Computed values

Li5WO5 (C2/m) by r2SCAN+U => valence-band separation Ev1 − Ev2 within the VBM spin channel 2.30 eV
Cs2MnNp2S6 (C2/m) by r2SCAN+rVV10 => valence-band separation Ev1 − Ev2 within the VBM spin channel 0.07 eV